Simulation summary

When Mg2ZrNi (Cmcm) is calculated with DFT (r2SCAN), the density is 4.23 g/cm³, the energy above competing phases is 4 meV/atom, the cohesive energy is 3.67 eV/atom and the states at Fermi level is 0.43 per eV per atom.
We ran DFT (r2SCAN) on the (10-1) surface of Pb5HfSi4O15 (P1) (remark: may be polar) and found that its surface energy is 0.62 J/m².
When Sr3MgCdAs2Se2 (P63mc) is calculated with r²SCAN+rVV10, the bulk modulus is 50 GPa.
We ran DFT (r2SCAN) on the (30-2) surface of Th3As5S (P21/c) (remark: on (30−2), with the saddle 0.81 eV below the gas) and found that its barrier to splitting gaseous H2O in r2SCAN is 0.00 eV.
We ran DFT (r2SCAN) on a neutral Bi vacancy in NaBiS2 (Fd-3m) and found that its change of the net moment by a vacancy is 1 μB.
We ran rev-vdW-DF2 on Cs2Th2As3 (P-6m2) and found that its formation energy is -0.92 eV per atom.
We ran DFT (r2SCAN) on Hf2RuTl2 (I4/mmm) and found that its formation energy is -0.14 eV per atom.
We ran DFT (r2SCAN) on the (010) surface of YZr36Ni11N12 (Pmm2) (no spin) and found that its surface energy is 1.96 J/m².